Simulation summary

At the ωB97M-V//ωB97X-D3(BJ) level, the gas-phase dissociative electron attachment e⁻ + Se(tBu)Cl → SeCl⁻ + tBu (remark: not checked against measurements) shows a minimum energy thermochemically required for the reaction at 0 K of 0.11 eV.
According to CCSD(T)//ωB97X-D3(BJ), the ion-pair process e⁻ + BF3(NH3) → [BF3]⁻ + [NH3]⁺ + e⁻ (gas phase) (remark: not checked against measurements) has a minimum energy thermochemically required for the reaction at 0 K of 11.60 eV.
At the r2SCAN-D4//ωB97X-D3(BJ) level, the gas-phase electron-impact dissociative ionization e + WHCl → WH⁺ + Cl + 2e (remark: not checked against measurements) shows a minimum energy thermochemically required for the reaction at 0 K of 12.61 eV.
According to CCSD(T)//ωB97X-D3(BJ), the gas-phase dissociative ionization e⁻ + ScH(OMe)2 → ScH(OMe)⁺ + OCH3 + 2 e⁻ (remark: not checked against measurements) has a minimum energy thermochemically required for the reaction at 0 K of 11.37 eV.
According to PBE0-D3(BJ)//ωB97X-D3(BJ), SiHI⁻ formation by electron attachment to gas-phase SiHClI with loss of a neutral chlorine atom (remark: not checked against measurements) has a minimum energy thermochemically required for the reaction at 0 K of 1.88 eV.
According to PBE0-D3(BJ)//ωB97X-D3(BJ), the gas-phase dissociative ionization e⁻ + Rh(MeCp)(CO)2 → Rh(MeCp)(CO)⁺ + CO + 2 e⁻ (remark: not checked against measurements) has a minimum energy thermochemically required for the reaction at 0 K of 9.00 eV.
According to B2GP-PLYP-D3(BJ)//ωB97X-D3(BJ), the gas-phase reaction e + PtOBr → PtBr + O⁺ + 2e (remark: not checked against measurements; a ground state's spin is unsure) has a minimum energy thermochemically required for the reaction at 0 K of 17.47 eV.
At the ωB97M-V//ωB97X-D3(BJ) level, the gas-phase reaction e + CHF2CF2 → C2HF3 + F⁺ + 2e (parent molecule: 1,1,2,2-tetrafluoroethyl radical) (remark: not checked against measurements) shows a minimum energy thermochemically required for the reaction at 0 K of 19.96 eV.
At the PBE0-D3(BJ)//ωB97X-D3(BJ) level, the gas-phase dissociative electron attachment e⁻ + Ir(OMe)2 → Ir(OMe)⁻ + OCH3 (remark: not checked against measurements; a ground state's spin is unsure) shows a minimum energy thermochemically required for the reaction at 0 K of 2.19 eV.
According to B2GP-PLYP-D3(BJ)//ωB97X-D3(BJ), the gas-phase dissociative ionization e⁻ + Te(NMe2)(OH) → Te(NMe2) + OH⁺ + 2 e⁻ (remark: not checked against measurements) has a minimum energy thermochemically required for the reaction at 0 K of 15.60 eV.
At the ωB97M-V//ωB97X-D3(BJ) level, the gas-phase ion-pair formation e⁻ + WO(OMe)2 → W(OMe)2⁺ + O⁻ + e⁻ (remark: not checked against measurements) shows a minimum energy thermochemically required for the reaction at 0 K of 12.51 eV.
According to CCSD(T)//ωB97X-D3(BJ), the gas-phase dissociative electron attachment e⁻ + NHiPr → (CH3)2CNH + H⁻ (parent molecule: isopropylaminyl radical) (remark: not checked against measurements) has a minimum energy thermochemically required for the reaction at 0 K of 0.24 eV.
At the r2SCAN-D4//ωB97X-D3(BJ) level, the gas-phase dissociative electron attachment e⁻ + GaMe2(NiPr2) → GaMe(NiPr2) + CH3⁻ (remark: not checked against measurements) shows a minimum energy thermochemically required for the reaction at 0 K of 3.14 eV.
At the ωB97M-V//ωB97X-D3(BJ) level, the gas-phase dissociative ionization e⁻ + ZrCp(NH2)3 → Zr(NH2)3 + Cp⁺ + 2 e⁻ (remark: not checked against measurements) shows a minimum energy thermochemically required for the reaction at 0 K of 12.46 eV.
According to CCSD(T)//ωB97X-D3(BJ), the gas-phase ion-pair formation e⁻ + SiMeF3 → SiF3⁻ + CH3⁺ + e⁻ (remark: not checked against measurements) has a minimum energy thermochemically required for the reaction at 0 K of 11.79 eV.
According to PBE0-D3(BJ)//ωB97X-D3(BJ), the gas-phase dissociative electron attachment e⁻ + W(O)Me → WMe + O⁻ (remark: not checked against measurements) has a minimum energy thermochemically required for the reaction at 0 K of 5.71 eV.
At the r2SCAN-D4//ωB97X-D3(BJ) level, the gas-phase dissociative electron attachment e⁻ + PhNMe2 → C8H10N⁻ (SMILES [CH2]N(C)c1ccccc1) + H (parent molecule: N,N-dimethylaniline) (remark: not checked against measurements) shows a minimum energy thermochemically required for the reaction at 0 K of 3.49 eV.
At the r2SCAN-D4//ωB97X-D3(BJ) level, the gas-phase electron-impact dissociative ionization LiF + e⁻ → Li⁺ + F + 2e⁻ (remark: not checked against measurements) shows a minimum energy thermochemically required for the reaction at 0 K of 11.13 eV.
At the PBE0-D3(BJ)//ωB97X-D3(BJ) level, the ion-pair process e⁻ + Ir(SiH3)(CO)4 → [Ir(CO)4]⁻ + [SiH3]⁺ + e⁻ (gas phase) (remark: not checked against measurements) shows a minimum energy thermochemically required for the reaction at 0 K of 8.13 eV.
At the PBE0-D3(BJ)//ωB97X-D3(BJ) level, the gas-phase dissociative ionization e⁻ + InH2(OSiMe3) → InH(OSiMe3) + H⁺ + 2 e⁻ (remark: not checked against measurements) shows a minimum energy thermochemically required for the reaction at 0 K of 16.42 eV.
According to CCSD(T)//ωB97X-D3(BJ), the gas-phase dissociative electron attachment e⁻ + SbI3 → SbI2⁻ + I (remark: not checked against measurements; a ground state's spin is unsure) has a minimum energy thermochemically required for the reaction at 0 K of -0.14 eV.
At the ωB97M-V//ωB97X-D3(BJ) level, the gas-phase dissociative ionization e⁻ + TeH(NHMe) → TeH⁺ + NHMe + 2 e⁻ (remark: not checked against measurements) shows a minimum energy thermochemically required for the reaction at 0 K of 10.91 eV.
At the ωB97M-V//ωB97X-D3(BJ) level, the gas-phase dissociative electron attachment e⁻ + SiF2(OiPr) → SiF(OiPr) + F⁻ (remark: not checked against measurements) shows a minimum energy thermochemically required for the reaction at 0 K of 0.96 eV.
According to r2SCAN-D4//ωB97X-D3(BJ), the gas-phase electron-impact dissociative ionization e + SiHFBr2 → SiFBr2⁺ + H + 2e (remark: not checked against measurements) has a minimum energy thermochemically required for the reaction at 0 K of 11.71 eV.
According to B2GP-PLYP-D3(BJ)//ωB97X-D3(BJ), the gas-phase dissociative electron attachment e⁻ + SnCl3(acac) → SnCl3 + acac⁻ (acac: acetylacetonato) (remark: not checked against measurements) has a minimum energy thermochemically required for the reaction at 0 K of 0.41 eV.
At the B2GP-PLYP-D3(BJ)//ωB97X-D3(BJ) level, electron-impact cracking of SiF3(OAc) gas to SiF3⁺ + OAc + 2e⁻ (remark: not checked against measurements) shows a minimum energy thermochemically required for the reaction at 0 K of 14.44 eV.
At the PBE0-D3(BJ)//ωB97X-D3(BJ) level, the gas-phase dissociative electron attachment e⁻ + GeMe3(SMe) → GeMe3⁻ + SMe (remark: not checked against measurements) shows a minimum energy thermochemically required for the reaction at 0 K of 2.22 eV.
At the CCSD(T)//ωB97X-D3(BJ) level, the gas-phase reaction e + N2H4 → N2H3 + H⁺ + 2e (parent molecule: hydrazine) shows a minimum energy thermochemically required for the reaction at 0 K of 17.07 eV.
At the ωB97M-V//ωB97X-D3(BJ) level, the gas-phase DEA reaction e⁻ + BiF → Bi⁻ + F (remark: not checked against measurements) shows a minimum energy thermochemically required for the reaction at 0 K of 2.82 eV.
According to ωB97M-V//ωB97X-D3(BJ), the gas-phase ion-pair formation e⁻ + MoO2MeCl → MoO2Cl⁻ + CH3⁺ + e⁻ (remark: not checked against measurements; a ground state's spin is unsure) has a minimum energy thermochemically required for the reaction at 0 K of 10.09 eV.
At the ωB97M-V//ωB97X-D3(BJ) level, the gas-phase dissociative ionization e⁻ + SeH(tBu) → Se(tBu)⁺ + H + 2 e⁻ (remark: not checked against measurements) shows a minimum energy thermochemically required for the reaction at 0 K of 11.59 eV.
At the PBE0-D3(BJ)//ωB97X-D3(BJ) level, the gas-phase dissociative electron attachment e⁻ + Sn(O)Me → SnO + CH3⁻ (remark: not checked against measurements) shows a minimum energy thermochemically required for the reaction at 0 K of 0.80 eV.